Task: estimate the optB88-vdW//rev-vdW-DF2 result for the reaction cyclo[C(C(C)(CH3))CHCC(C)CHCH]* → cyclo[C(C(C)(CH2))CHCC(C)CHCH]* + H* on Ru(10-11) (remark: not checked against measurements).
Answer: reaction energy with each species adsorbed separately 0.16 eV

Q: What does optB88-vdW//rev-vdW-DF2 give for the surface reaction SiF3_ads → SiF2_ads + F_ads on single-crystal Mo(321) (remark: not checked against measurements)?
A: The reaction energy with each species adsorbed separately is -0.62 eV.

Q: What does rev-vdW-DF2//r²SCAN+rVV10 give for the reaction Hf(OiPr)4 → Hf(OiPr)3* + OiPr* (Hf(OiPr)4 = tetraisopropoxohafnium) on clean TiN(100) surface (1.78 nm² periodic slab model) (remark: not checked against measurements)?
A: The ΔE, separated reactants → adsorbed products, annealed surface is -2.15 eV.

Q: What does optB88-vdW//rev-vdW-DF2 give for the surface reaction Ir(CH3CH(CH2)CH3)(CO)3(ads) + H(ads) → Ir(CO)3(ads) + CH3CH(CH3)CH3(ads) on Al/Ir-terminated IrAl(110) (remark: this method puts whole depositions too far uphill)?
A: The reaction energy with each species adsorbed separately is -0.24 eV.